First-principles data

Formula	System	Method	Remark	Axial stress at an applied strain of 21% [GPa]
fcc Cu Σ5(310)[001] symmetric tilt grain boundary with substitutional Al	one Al atom per 0.20 nm² of boundary, pulled along its normal at 0 K with the lateral lattice held, 40-site bicrystal 3.6 Å across at its narrowest with boundaries 12 Å apart, strain counted from the clean bicrystal's length, tension positive	r²SCAN	not fully relaxed	11.8